| crystal | symmetry | system | method | remark | result |
|---|---|---|---|---|---|
| baddeleyite-type HfO<sub>2</sub> | - | H<sub>i</sub>–H<sub>i</sub>, overall spin moment 1 μB when the defect charge is -1, 0 μB when it is -2, metastable arrangement when it is -1 | r2SCAN meta-GGA | one charge is never the lowest (negative U); it has rearranged away from the named sites; the pair isn't bound at some charges; such values missed their lab check | relaxation energy (charge -1, from the geometry of charge -2) 1.27 eV; Huang Rhys factor (charge -1, from the geometry of charge -2) 38; effective phonon energy (charge -1, along the -1/-2 configuration coordinate) 28 meV; relaxation energy (charge -2, from the geometry of charge -1) 1.91 eV; Huang Rhys factor (charge -2, from the geometry of charge -1) 47; effective phonon energy (charge -2, along the -1/-2 configuration coordinate) 37 meV |
| diamond cubic Si | Fd-3m | Mg on Si's site, net spin 1 μB at charge -1 and 0 μB at charge -2 | HSE06 hybrid DFT | such values missed their lab check | relaxation energy (charge -1, from the geometry of charge -2) 0.15 eV; Huang Rhys factor (charge -1, from the geometry of charge -2) 5.8; effective phonon energy (charge -1, along the -1/-2 configuration coordinate) 26 meV; relaxation energy (charge -2, from the geometry of charge -1) 0.16 eV; Huang Rhys factor (charge -2, from the geometry of charge -1) 5.6; effective phonon energy (charge -2, along the -1/-2 configuration coordinate) 29 meV |
| InGaZnO4 | P2/m | Sn on In's site next to a vacancy of O, with its cations ordered, on the In site with 6 O neighbours at a mean 2.19 Å and the O site with 1 Ga + 3 In neighbours at a mean 2.15 Å, net spin 0 μB at charge +3 and 1 μB at charge +2, in a metastable form at charge +2 | HSE06 hybrid DFT | one charge is never the lowest (negative U); the pair isn't bound at some charges; from an extrapolated curve; such values missed their lab check | relaxation energy (charge +2, from the geometry of charge +3) 0.94 eV |
| 4H-SiC | - | V<sub>C</sub>, C_k site, net magnetic moment 1 μB when the charge is -1 and 0 μB when it is -2 | HSE06 hybrid DFT | one charge is never the lowest (negative U); this level is far from its measurements; such values missed their lab check | relaxation energy (charge -1, from the geometry of charge -2) 0.59 eV; Huang Rhys factor (charge -1, from the geometry of charge -2) 21; effective phonon energy (charge -1, along the -1/-2 configuration coordinate) 25 meV; relaxation energy (charge -2, from the geometry of charge -1) 0.74 eV; Huang Rhys factor (charge -2, from the geometry of charge -1) 18; effective phonon energy (charge -2, along the -1/-2 configuration coordinate) 37 meV |
| GaN | - | Rh<sub>i</sub>, total spin moment of 0 μB in the +3 charge state and 1 μB in the +2 charge state | DD-r²SCAN | such values missed their lab check | relaxation energy (charge +3, from the geometry of charge +2) 0.82 eV; Huang Rhys factor (charge +3, from the geometry of charge +2) 20; effective phonon energy (charge +3, along the +3/+2 configuration coordinate) 37 meV; relaxation energy (charge +2, from the geometry of charge +3) 0.84 eV; Huang Rhys factor (charge +2, from the geometry of charge +3) 21; effective phonon energy (charge +2, along the +3/+2 configuration coordinate) 36 meV |
| AlN | - | V<sub>Al</sub>–Y<sub>Al</sub>, overall spin moment 1 μB when the defect charge is -2, 0 μB when it is -3, metastable arrangement when it is -3 | r2SCAN meta-GGA | such values missed their lab check | relaxation energy (charge -2, from the geometry of charge -3) 0.83 eV; Huang Rhys factor (charge -2, from the geometry of charge -3) 15; effective phonon energy (charge -2, along the -2/-3 configuration coordinate) 46 meV; relaxation energy (charge -3, from the geometry of charge -2) 0.85 eV; Huang Rhys factor (charge -3, from the geometry of charge -2) 18; effective phonon energy (charge -3, along the -2/-3 configuration coordinate) 39 meV |
| β-Si<sub>3</sub>N<sub>4</sub> | - | Ir<sub>i</sub>, total spin moment of 2 μB in the +1 charge state and 1 μB in the 0 charge state | HISS | such values missed their lab check | relaxation energy (charge +1, from the geometry of charge 0) 1.66 eV; Huang Rhys factor (charge +1, from the geometry of charge 0) 99; effective phonon energy (charge +1, along the +1/0 configuration coordinate) 15 meV; relaxation energy (charge 0, from the geometry of charge +1) 1.13 eV; Huang Rhys factor (charge 0, from the geometry of charge +1) 63; effective phonon energy (charge 0, along the +1/0 configuration coordinate) 15 meV |
| m-ZrO<sub>2</sub> | - | Re<sub>Zr</sub>, total spin moment of 1 μB in the -2 charge state and 0 μB in the -3 charge state | DD-r²SCAN | one charge is never the lowest (negative U); the spin is unsure; such values missed their lab check | relaxation energy (charge -2, from the geometry of charge -3) 1.03 eV; relaxation energy (charge -3, from the geometry of charge -2) 1.14 eV |
| bixbyite In<sub>2</sub>O<sub>3</sub> | - | P<sub>O</sub>, total spin moment of 1 μB in the +4 charge state and 0 μB in the +3 charge state | DD-r²SCAN | it has rearranged away from the named sites; one charge is never the lowest (negative U); such values missed their lab check | relaxation energy (charge +4, from the geometry of charge +3) 1.19 eV; relaxation energy (charge +3, from the geometry of charge +4) 0.87 eV |
| corundum (Al<sub>2</sub>O<sub>3</sub>) | - | S<sub>O</sub>, overall spin moment 1 μB when the defect charge is +3, 0 μB when it is +2, metastable arrangement when it is +3 | HSE06 hybrid DFT | one charge is never the lowest (negative U); such values missed their lab check | relaxation energy (charge +3, from the geometry of charge +2) 1.27 eV; Huang Rhys factor (charge +3, from the geometry of charge +2) 27; effective phonon energy (charge +3, along the +3/+2 configuration coordinate) 38 meV; relaxation energy (charge +2, from the geometry of charge +3) 1.85 eV; Huang Rhys factor (charge +2, from the geometry of charge +3) 37; effective phonon energy (charge +2, along the +3/+2 configuration coordinate) 44 meV |
| β-Ga2O3 | C2/m | vacancy of Ga, on the Ga site with 4 O neighbours at a mean 1.84 Å, net spin 3 μB at charge +2 and 2 μB at charge +1 | HISS | the same atoms are lower as another defect; the spin is unsure; such values missed their lab check | relaxation energy (charge +2, from the geometry of charge +1) 1.29 eV; Huang Rhys factor (charge +2, from the geometry of charge +1) 35; effective phonon energy (charge +2, along the +2/+1 configuration coordinate) 32 meV; relaxation energy (charge +1, from the geometry of charge +2) 1.75 eV; Huang Rhys factor (charge +1, from the geometry of charge +2) 45; effective phonon energy (charge +1, along the +2/+1 configuration coordinate) 35 meV |
| α-quartz SiO<sub>2</sub> | P3<sub>2</sub>21 | C<sub>i</sub>, total spin moment of 0 μB in the +2 charge state and 1 μB in the +1 charge state | r2SCAN meta-GGA | the same atoms are lower as another defect; a lower electronic state was found; one charge is never the lowest (negative U); such values missed their lab check | relaxation energy (charge +2, from the geometry of charge +1) 3.27 eV; relaxation energy (charge +1, from the geometry of charge +2) 2.38 eV |
| zincblende SiGe | - | V<sub>Ge</sub>–B<sub>Si</sub>, ordered compound, not a random alloy, M<sub>tot</sub>(q = 0) = 1 μB, M<sub>tot</sub>(q = -1) = 0 μB | HSE06 hybrid DFT | the same atoms are lower as another defect; the spin is unsure; such values missed their lab check | relaxation energy (charge 0, from the geometry of charge -1) 0.22 eV; Huang Rhys factor (charge 0, from the geometry of charge -1) 17; effective phonon energy (charge 0, along the 0/-1 configuration coordinate) 13 meV; relaxation energy (charge -1, from the geometry of charge 0) 0.31 eV; Huang Rhys factor (charge -1, from the geometry of charge 0) 21; effective phonon energy (charge -1, along the 0/-1 configuration coordinate) 15 meV |
| cubic In<sub>3</sub>AlAs<sub>4</sub> | P-43m | Cr<sub>In</sub>, ordered phase of the alloy | r²SCAN+rVV10 with HSE06 band edges | unreliable, as a larger cell changes the relaxation energy greatly; this method missed its lab check on levels | relaxation energy (electron capture at charge +1) 0.21 eV; mean phonon energy (electron capture at charge +1) 22 meV |
| monoclinic HfZrO<sub>4</sub> | Pc | Mg<sub>Hf</sub>, total spin moment of 1 μB in the -1 charge state and 0 μB in the -2 charge state | HISS | one charge is never the lowest (negative U); such values missed their lab check | relaxation energy (charge -1, from the geometry of charge -2) 1.51 eV; Huang Rhys factor (charge -1, from the geometry of charge -2) 39; effective phonon energy (charge -1, along the -1/-2 configuration coordinate) 34 meV; relaxation energy (charge -2, from the geometry of charge -1) 1.58 eV; Huang Rhys factor (charge -2, from the geometry of charge -1) 37; effective phonon energy (charge -2, along the -1/-2 configuration coordinate) 38 meV |
| zinc-blende InP | F-43m | Ga on P's site, net spin 2 μB at charge 0 and 1 μB at charge -1 | DD-r²SCAN | the spin is unsure; such values missed their lab check | relaxation energy (charge 0, from the geometry of charge -1) 0.23 eV; Huang Rhys factor (charge 0, from the geometry of charge -1) 16; effective phonon energy (charge 0, along the 0/-1 configuration coordinate) 13 meV; relaxation energy (charge -1, from the geometry of charge 0) 0.27 eV; Huang Rhys factor (charge -1, from the geometry of charge 0) 17; effective phonon energy (charge -1, along the 0/-1 configuration coordinate) 15 meV |
| cubic C | Fd-3m | F<sub>C</sub>, total spin moment of 2 μB in the -1 charge state and 1 μB in the -2 charge state | HISS | such values missed their lab check | relaxation energy (charge -1, from the geometry of charge -2) 0.13 eV; Huang Rhys factor (charge -1, from the geometry of charge -2) 3.2; effective phonon energy (charge -1, along the -1/-2 configuration coordinate) 42 meV; relaxation energy (charge -2, from the geometry of charge -1) 0.18 eV; Huang Rhys factor (charge -2, from the geometry of charge -1) 3.3; effective phonon energy (charge -2, along the -1/-2 configuration coordinate) 53 meV |
| zinc-blende GaAs | F-43m | interstitial Ir, net spin 1 μB at charge +2 and 2 μB at charge +1 | HISS | the spin is unsure; such values missed their lab check | relaxation energy (charge +2, from the geometry of charge +1) 0.13 eV; Huang Rhys factor (charge +2, from the geometry of charge +1) 8.7; effective phonon energy (charge +2, along the +2/+1 configuration coordinate) 14 meV; relaxation energy (charge +1, from the geometry of charge +2) 0.14 eV; Huang Rhys factor (charge +1, from the geometry of charge +2) 8.9; effective phonon energy (charge +1, along the +2/+1 configuration coordinate) 14 meV |